{"formula": "SbCl3", "sg": "Pnma", "xc": "r2SCAN+rVV10", "nearest-neighbour Sb–Cl distance [angstrom]": 2.37}
{"formula": "rhombohedral MoCr2YO6", "sg": "R3", "xc": "r2SCAN+U", "nearest-neighbour Cr–O distance [angstrom]": 1.96, "nearest-neighbour Mo–O distance [angstrom]": 2.12, "nearest-neighbour Y–O distance [angstrom]": 2.19}
{"formula": "cubic GaFe7N2", "sg": "Fm-3m", "xc": "r2SCAN", "nearest-neighbour Fe–N distance [angstrom]": 1.90, "shortest Fe–Fe bond length [angstrom]": 2.68, "nearest-neighbour Fe–Ga distance [angstrom]": 2.68}
{"formula": "tetragonal SnZr2Hf", "sg": "P4/mmm", "xc": "r2SCAN", "nearest-neighbour Hf–Sn distance [angstrom]": 3.13, "shortest Zr–Zr bond length [angstrom]": 3.13}
{"formula": "orthorhombic BaNa2Si4", "sg": "Ima2", "xc": "r2SCAN", "shortest Si–Si bond length [angstrom]": 2.38, "nearest-neighbour Na–Si distance [angstrom]": 2.90, "nearest-neighbour Ba–Si distance [angstrom]": 3.27}
{"formula": "orthorhombic SnZn5Sr2", "sg": "Cmcm", "xc": "r2SCAN", "shortest Zn–Zn bond length [angstrom]": 2.57, "nearest-neighbour Zn–Sn distance [angstrom]": 2.74, "nearest-neighbour Sr–Zn distance [angstrom]": 3.23}
{"formula": "tetragonal Co3MnTi4", "sg": "P4/mmm", "xc": "r2SCAN", "nearest-neighbour Ti–Mn distance [angstrom]": 2.54, "nearest-neighbour Ti–Co distance [angstrom]": 2.56}
{"formula": "C12H12FN5O3", "sg": "P-1", "xc": "r2SCAN+rVV10", "shortest C–C bond length [angstrom]": 1.38}
{"formula": "tetragonal PdHf2Si2", "sg": "P4/mbm", "xc": "r2SCAN", "shortest Si–Si bond length [angstrom]": 2.34, "nearest-neighbour Pd–Si distance [angstrom]": 2.51, "nearest-neighbour Hf–Si distance [angstrom]": 2.69}
{"formula": "orthorhombic Ga4Pt2MgSc", "sg": "Amm2", "xc": "r2SCAN", "nearest-neighbour Pt–Ga distance [angstrom]": 2.55, "nearest-neighbour Mg–Pt distance [angstrom]": 2.74, "nearest-neighbour Sc–Pt distance [angstrom]": 2.74}
{"formula": "rhombohedral ZnTl3Na3Br8", "sg": "R-3m", "xc": "r2SCAN+rVV10", "nearest-neighbour Zn–Br distance [angstrom]": 2.66, "nearest-neighbour Na–Br distance [angstrom]": 2.92, "nearest-neighbour Tl–Br distance [angstrom]": 3.27}
{"formula": "MgTaRhIr", "sg": "I-4m2", "xc": "r2SCAN", "nearest-neighbour Mg–Ir distance [angstrom]": 2.72, "nearest-neighbour Mg–Rh distance [angstrom]": 2.72, "nearest-neighbour Ta–Rh distance [angstrom]": 2.72}
{"formula": "tetragonal Y2AsSe", "sg": "P4/mmm", "xc": "r2SCAN", "nearest-neighbour Y–As distance [angstrom]": 2.89, "nearest-neighbour Y–Se distance [angstrom]": 2.89}
{"formula": "monoclinic AgCaBr4", "sg": "P21/c", "xc": "r2SCAN+rVV10", "nearest-neighbour Ag–Br distance [angstrom]": 2.60, "nearest-neighbour Ca–Br distance [angstrom]": 2.85}
{"formula": "hexagonal Ta4FeSe8", "sg": "P63/mmc", "xc": "r2SCAN", "nearest-neighbour Ta–Se distance [angstrom]": 2.56, "nearest-neighbour Fe–Se distance [angstrom]": 2.58}
{"formula": "monoclinic NbRbF5", "sg": "C2/c", "xc": "r2SCAN", "nearest-neighbour Nb–F distance [angstrom]": 1.94, "nearest-neighbour Rb–F distance [angstrom]": 2.85}
{"formula": "tetragonal ScBi2O4F", "sg": "P4/mmm", "xc": "r2SCAN", "nearest-neighbour Bi–O distance [angstrom]": 2.19, "nearest-neighbour Sc–O distance [angstrom]": 2.25, "nearest-neighbour Bi–F distance [angstrom]": 3.15}
{"formula": "monoclinic Ba3Tl2I8", "sg": "C2/m", "xc": "r2SCAN+rVV10", "nearest-neighbour Tl–I distance [angstrom]": 3.32, "nearest-neighbour Ba–I distance [angstrom]": 3.40}
{"formula": "BaPt5Sn3", "sg": "Cmcm", "xc": "r2SCAN", "nearest-neighbour Pt–Sn distance [angstrom]": 2.58, "nearest-neighbour Ba–Pt distance [angstrom]": 3.67}
{"formula": "orthorhombic In4IrNiSr2", "sg": "Amm2", "xc": "r2SCAN", "nearest-neighbour Ni–In distance [angstrom]": 2.70, "nearest-neighbour Ir–In distance [angstrom]": 2.78, "nearest-neighbour Sr–Ni distance [angstrom]": 3.04, "nearest-neighbour Sr–Ir distance [angstrom]": 3.08}
{"formula": "hexagonal Ag2Sr", "sg": "P6/mmm", "xc": "r2SCAN", "shortest Ag–Ag bond length [angstrom]": 2.75, "nearest-neighbour Sr–Ag distance [angstrom]": 3.42}
{"formula": "monoclinic PdSbAs2", "sg": "C2/m", "xc": "r2SCAN", "shortest As–As bond length [angstrom]": 2.46, "nearest-neighbour Pd–As distance [angstrom]": 2.51, "nearest-neighbour Pd–Sb distance [angstrom]": 2.80}
{"formula": "orthorhombic NiMoP", "sg": "Pnma", "xc": "r2SCAN", "nearest-neighbour Ni–P distance [angstrom]": 2.22, "nearest-neighbour Mo–P distance [angstrom]": 2.43}
{"formula": "Bi", "sg": "Cmcm", "xc": "r2SCAN+rVV10", "shortest Bi–Bi bond length [angstrom]": 3.05}
{"formula": "hexagonal FrCaCO3F", "sg": "P-62m", "xc": "r2SCAN", "nearest-neighbour C–O distance [angstrom]": 1.29, "nearest-neighbour Ca–F distance [angstrom]": 2.31, "nearest-neighbour Fr–O distance [angstrom]": 3.13}
{"formula": "monoclinic PaPbCl6", "sg": "C2/m", "xc": "r2SCAN+rVV10", "nearest-neighbour Pa–Cl distance [angstrom]": 2.64, "nearest-neighbour Pb–Cl distance [angstrom]": 2.87}
{"formula": "GdNi", "sg": "Cmcm", "xc": "r2SCAN", "shortest Ni–Ni bond length [angstrom]": 2.53, "nearest-neighbour Gd–Ni distance [angstrom]": 2.87}
{"formula": "tetragonal Cu4LaSi3", "sg": "P4/mmm", "xc": "r2SCAN", "nearest-neighbour Cu–Si distance [angstrom]": 2.41, "shortest Si–Si bond length [angstrom]": 2.41, "nearest-neighbour La–Si distance [angstrom]": 3.13}
{"formula": "trigonal GaFeNaH6", "sg": "P312", "xc": "r2SCAN", "nearest-neighbour Fe–H distance [angstrom]": 1.57, "nearest-neighbour Ga–H distance [angstrom]": 1.84, "nearest-neighbour Na–H distance [angstrom]": 2.20}
{"formula": "rhombohedral AgPt2Pd4", "sg": "R-3m", "xc": "r2SCAN", "shortest Pd–Pd bond length [angstrom]": 2.75, "shortest Ag–Ag bond length [angstrom]": 2.77, "shortest Pt–Pt bond length [angstrom]": 2.77}
{"formula": "tetragonal ZnAg6Mg", "sg": "P4/mmm", "xc": "r2SCAN", "shortest Ag–Ag bond length [angstrom]": 2.85, "nearest-neighbour Ag–Zn distance [angstrom]": 2.86, "nearest-neighbour Mg–Ag distance [angstrom]": 2.89}
{"formula": "tetragonal NbTaY2Ge2", "sg": "P-4m2", "xc": "r2SCAN", "nearest-neighbour Nb–Ge distance [angstrom]": 2.77, "nearest-neighbour Ta–Ge distance [angstrom]": 2.77, "nearest-neighbour Y–Ge distance [angstrom]": 2.97}